monoclinic FeNi<sub>2</sub>Te<sub>2</sub> in P2<sub>1</sub>/m, #11 / r²SCAN / states at Fermi level with spin-orbit coupling: 0.45 per eV per atom
MgPt2 in Pnma / r²SCAN / states at Fermi level with spin-orbit coupling: 0.45 per eV per atom / cohesive energy with spin-orbit coupling: 4.67 eV/atom
tetragonal CuPt<sub>4</sub>Ca<sub>2</sub>Sb<sub>3</sub> in P-4m2, #115 / r²SCAN / states at Fermi level with spin-orbit coupling: 0.40 per eV per atom
cubic AgIrY<sub>2</sub> in Fm-3m, #225 / r²SCAN / states at Fermi level with spin-orbit coupling: 0.52 per eV per atom
orthorhombic SnIn<sub>2</sub>AgBa in Imm2, #44 / r²SCAN / states at Fermi level with spin-orbit coupling: 0.28 per eV per atom
IrPtB in P21/m / r²SCAN / states at Fermi level with spin-orbit coupling: 0.40 per eV per atom / cohesive energy with spin-orbit coupling: 6.09 eV/atom
orthorhombic Co<sub>3</sub>YbP<sub>2</sub> in Pmmn, #59 / r²SCAN / states at Fermi level with spin-orbit coupling: 1.04 per eV per atom
monoclinic Pt<sub>6</sub>CoMn in C2/m, #12 / r²SCAN / states at Fermi level with spin-orbit coupling: 0.90 per eV per atom / cohesive energy with spin-orbit coupling: 5.09 eV/atom
rhombohedral AcZn<sub>3</sub>Rb<sub>2</sub>F<sub>12</sub> in R-3m, #166 / r²SCAN / states at Fermi level with spin-orbit coupling: 0.45 per eV per atom
monoclinic Sr<sub>4</sub>GeSb in C2/c, #15 / r²SCAN / states at Fermi level with spin-orbit coupling: 0.19 per eV per atom
CoBiSb in Pmn21 / r²SCAN / states at Fermi level with spin-orbit coupling: 0.33 per eV per atom
monoclinic VMnTe<sub>4</sub> in P2/m, #10 / r2SCAN+rVV10 / states at Fermi level with spin-orbit coupling: 0.35 per eV per atom
Sc6AlBi2 in P-62m / r²SCAN / states at Fermi level with spin-orbit coupling: 0.69 per eV per atom
orthorhombic La<sub>5</sub>Si<sub>2</sub>Sb<sub>2</sub> in Cmce, #64 / r2SCAN+rVV10 / states at Fermi level with spin-orbit coupling: 0.66 per eV per atom
tetragonal Al<sub>4</sub>AgPt<sub>3</sub>La<sub>2</sub> in P-4m2, #115 / r²SCAN / states at Fermi level with spin-orbit coupling: 0.63 per eV per atom
UEuTe₄ in Imm2 / r2SCAN+rVV10 / states at Fermi level with spin-orbit coupling: 1.05 per eV per atom